[PBEsol] Hf2Zr2SnS10 in #164, +1.5% biaxial strain in the (0001) plane, other dimensions held: hole mass (harmonic mean over directions) = 0.669 m_e
[PBE] MgCdZn3S5 in R3m: hole mass (harmonic mean over directions) = 0.550 m_e